Computed values

| Compound | Space group | Functional | Volume [Å³/atom] |
|---|---|---|---|
| WMo2Co2 | I4mm | DFT (PBEsol) | 13.4 |